Simulation summary

[DFT (r2SCAN)] tetragonal Sc₂RuAg₂ (I4/mmm, no. 139): imaginary part of the interband dielectric function at 0.5 eV = 57, imaginary part of the interband dielectric function at 0.75 eV = 35, imaginary part of the interband dielectric function at 1 eV = 33, imaginary part of the interband dielectric function at 1.25 eV = 28, imaginary part of the interband dielectric function at 1.5 eV = 21, imaginary part of the interband dielectric function at 2 eV = 15
[DFT (r2SCAN)] ZrIrIn5 (P4/mmm): imaginary part of the interband dielectric function at 3 eV = 17, imaginary part of the interband dielectric function at 5 eV = 9.8